First-principles data

LDA run on Rb2CrF5 in No. 123, +3% (001) biaxial strain finished: largest atomic spin magnetic moment = 2.926 μB
r²SCAN run on Rb2K2CdP2 in No. 166 finished: unit-cell parameter a = 5.878 Å, cell parameter along the c axis = 26.91 Å, density ρ = 2.620 g/cm3, mean nearest-neighbour distance = 2.940 Å
HSE06 run on Ta2PtPd in No. 65, (001) in-plane biaxial strain of +1.5%, no out-of-plane cell relaxation finished: DOS near E_F (about ±0.2 eV) = 0.495 states/eV per atom, mean Fermi velocity ⟨v_F⟩ = 6.457 10⁵ m/s, average in-plane stress (tensile positive) = 8.465 GPa
GGA-PBEsol run on MgHf2B6 in No. 191 (remark: without LO-TO splitting) finished: highest optical phonon frequency at Γ = 856 cm-1
GGA-PBEsol run on Mg3HgO4 in Pmm2 finished: formation energy per atom = -2.0 eV/atom
PBEsol+SOC run on TiW2CN2 in No. 156 finished: DOS near E_F (about ±0.2 eV) = 0.393 states/eV per atom
r²SCAN run on TiMo2AlC2 MAX phase finished: electron-phonon resistivity at 300 K = 55 μΩ·cm
HSE06 run on tetragonal SiS2 finished: calculated bandgap energy = 4.2 eV